First-principles data

Crystal  Space group  System  Method  Volume [Å³ per atom]
triclinic K₂Sb₂TeSe₃  P1  -  GGA-PBEsol  34.0
Ta5Mn4Ni  P4/mmm  +1% biaxial strain in the (001) plane  r²SCAN  14.3
monoclinic La₃In₄Ge₂  C2/m  -  HSE  27.6
orthorhombic CoVO₄  Cmmm  biaxial ε∥ = +1%, (100) plane  GGA-PBEsol  9.1
orthorhombic CoPdAs  Pnma  -  r²SCAN  13.5
chalcopyrite cadmium germanium diarsenide  -  -  SCAN+rVV10  24.9
Si4CSn3  R3m  at 2 GPa  GGA-PBEsol  22.1
orthorhombic BaFePtP₂  F222  -  GGA-PBEsol  19.0
InAl5P3Sb3  P3m1  -1.6% biaxial strain in the (0001) plane  mBEEF  24.8
monoclinic Cu₂B₂S₃Se  Pc  uniaxial [100] strain of -1.5%  GGA-PBEsol  14.4
rhombohedral Mg₂LuBiO₆  R3  -  HSEsol  11.7
orthorhombic Li₂HgSiS₂Se₂  Fmm2  -  r²SCAN  22.3